First-principles data

* Co₇Fe (P4/mmm, tetragonal): rMS-RPBEl DOS near EF (about ±0.2 eV) 0.581 states/eV per atom, near-EF spin polarization -55.15 %, highest spin magnetic moment among all atomic sites 2.766 Bohr magnetons
* Ba2GaNbO6 (Fm-3m): r2SCAN (remark: doubtful) CBM effective mass 1.72 m₀
* ordered Cu₂NiSi₀.₅Ge₀.₅O₅ (Cm, monoclinic), uniaxial strain ∥ [001]: +0.75%: r2SCAN highest spin magnetic moment among all atomic sites 1.696 Bohr magnetons, strain energy per atom 0.416 meV atom⁻¹, uniaxial stress σ (positive in tension) 1.559 GPa
* ScSeF (Pmmn): DSH calculated smallest valence-to-conduction band gap at the same k-point 3.237 eV
* MnCuRbTe₂ (I4̄m2, tetragonal), uniaxial strain ∥ [001]: +2.4%: PBEsol highest spin magnetic moment among all atomic sites 4.072 Bohr magnetons, strain energy per atom 1.331 meV atom⁻¹, uniaxial stress σ (positive in tension) 0.681 GPa
* Ag10Au2In3Ga (Pmmm): MACE-MPA-0 (machine-learned potential) bulk modulus B0 77 GPa
* KBaAs (F-43m): LAK average volume per atom 40.4 Å^3/atom
* NbZr₂Hf₃N₆ (P3m1, trigonal): SOGGA11 DOS near EF (about ±0.4 eV) 0.280 states/eV per atom
* In₄NPAs₂ (P4̄m2, tetragonal): r2SCAN ρ 5.648 g/cm3, mean nearest-neighbor separation 2.462 Å, a-axis length 4.097 Å, c-axis length 11.46 Å, average first-shell bond length around the In site 2.477 Å
* HgCd₂C₃N₆ (C2/m, monoclinic): HSE06 average volume per atom 13.7 Å^3/atom
* Ta₆V₂HfC₆ (Immm, orthorhombic), (010) plane strained biaxially by -2.4%: PBEsol calculated band gap 0.00 eV
* Ti3VFe4 (P4/mmm): MACE-MPA-0 (machine-learned potential) min. optical phonon freq. at Γ (imag. as negative) 93.77 cm⁻¹